{"formula": "orthorhombic CuScSb₂S₅", "sg": "Cmc2₁", "case": "fluorine dopant on a sulfur site, site 4a at 0 0.15 0.43", "xc": "r2SCAN+rVV10 with HSE06 band edges", "transition level (+/-) above Ev [eV]": 1.14, "transition level (+/-) below Ec [eV]": 0.43}
{"formula": "monoclinic Cu₂HgSiTe₂S₂", "sg": "C2", "case": "magnesium dopant on a copper site", "xc": "r2SCAN with HSE06 band edges", "donor level (+/0) above Ev [eV]": 1.00, "donor level (+/0) below Ec [eV]": 0.01}
{"formula": "monoclinic Li₄SeO₅", "sg": "C2/c", "case": "hydrogen interstitial", "xc": "HSE06", "donor level (+/0) above Ev [eV]": 3.41, "donor level (+/0) below Ec [eV]": 1.40, "acceptor level (0/-) above Ev [eV]": 3.70, "acceptor level (0/-) below Ec [eV]": 1.10}
{"formula": "zinc-blende GaAs", "sg": "F4̄3m", "case": "phosphorus dopant on a gallium site", "xc": "r2SCAN with HSE06 band edges", "double donor level (2+/+) above Ev [eV]": 0.49, "double donor level (2+/+) below Ec [eV]": 0.86, "donor level (+/0) above Ev [eV]": 0.85, "donor level (+/0) below Ec [eV]": 0.50}
{"formula": "monoclinic Ga₂O₃", "case": "beryllium dopant on a gallium site next to a beryllium dopant on a gallium site", "xc": "HSE06", "remark": "the host may rearrange around Be_Ga–Be_Ga(+1)", "donor level (+/0) above Ev [eV]": 0.89, "donor level (+/0) below Ec [eV]": 3.29}
{"formula": "β-TeO₃", "case": "molybdenum dopant on a tellurium site", "xc": "HSE06", "donor level (+/0) above Ev [eV]": 0.72, "donor level (+/0) below Ec [eV]": 2.21}
{"formula": "triclinic KNa₂P₃O₉", "sg": "P1̄", "case": "hydrogen interstitial", "xc": "DD-RSH-CAM", "transition level (+/-) above Ev [eV]": 6.31, "transition level (+/-) below Ec [eV]": 4.06}
{"formula": "RbNdMo2O8", "sg": "Pbcn", "case": "Mg on Nd's site", "xc": "DD-RSH-CAM", "remark": "4f levels left out", "donor level (+/0) above Ev [eV]": 1.84, "donor level (+/0) below Ec [eV]": 5.31, "acceptor level (0/-) above Ev [eV]": 2.73, "acceptor level (0/-) below Ec [eV]": 4.42}
{"formula": "trigonal Li₄P₂S₆", "sg": "P3̄m1", "case": "phosphorus-site vacancy, site 2d at 1/3 2/3 0.82", "xc": "r2SCAN with HSE06 band edges", "remark": "further charges may be stable", "transition level (+/-) above Ev [eV]": 2.21, "transition level (+/-) below Ec [eV]": 1.52}
{"formula": "tetragonal Ba₃ZnON₂", "sg": "P4/mmm", "case": "oxygen-site vacancy", "xc": "DD-RSH-CAM", "remark": "further charges may be stable", "double donor level (2+/+) above Ev [eV]": 0.37, "double donor level (2+/+) below Ec [eV]": 1.40, "donor level (+/0) above Ev [eV]": 1.50, "donor level (+/0) below Ec [eV]": 0.27}
{"formula": "alpha-Ga₄GeO₈", "case": "germanium on the gallium site, site 4i at 0.46 0 0.28", "xc": "HSE06", "transition level (+/-) above Ev [eV]": 3.91, "transition level (+/-) below Ec [eV]": 0.36}
{"formula": "tetragonal MgAl₂SiN₄", "sg": "I4̄2m", "case": "lithium dopant on a magnesium site", "xc": "HSE06", "remark": "further charges may be stable", "acceptor level (0/-) above Ev [eV]": 1.05, "acceptor level (0/-) below Ec [eV]": 3.43}